At the HSE06 on r²SCAN geometries level, an O atom (bonded to 1 In, 2 Ga and 1 Zn; 2.64 Å from the defect) at an O vacancy holding one H (charge -1; as H on metal; the missing O was bonded to 2 Ga and 2 Zn; nearest metals Zn at 1.3 Å, Zn at 1.6 Å, Ga at 2.3 Å, In at 2.8 Å and Ga at 3.2 Å) in amorphous InGaZnO₄ generated with a cooling rate of 3 K/ps (remark: such values missed their lab check; a learned potential made the glass; it may ionize in a larger cell; metals trap two of the electrons, and in HSE06 such forms are almost never as stable as charge +1) shows a ¹⁷O quadrupolar coupling constant C_Q of 3.74 MHz.